MgZr in P4/nmm, (110) surface, 10.8 Å film / r²SCAN / work function 3.54 eV
LuCuAl in P-62m, (10-10) surface plane, 6.0 Å thick film / HSE06 / work function 3.36 eV
Pd7Au5 in C2/m, (100) surface plane, 12.8 Å thick film / r²SCAN / work function 5.21 eV
Ti3Ru2Pt in P4/mmm, (101) surface plane, 5.9 Å thick film / vdW-DF3-opt1 / work function 4.06 eV
CdHgSSe in P3m1, (11-20) surface plane, 4.2 Å thick film / PET-OMat-S (machine-learned potential) / surface energy 0.15 J/m2
MoW2Mn6Si3 in C2/m / HSEsol / volume 11.5 Å³/atom
Ca2Pd2Bi in P4/mbm / HSE06 / density of states within about 0.2 eV of the Fermi level 0.325 states/eV per atom
scandium sesquitelluride in R-3c, (0001) surface plane, 6.6 Å thick film / HISS+SOC / electron affinity 3.69 eV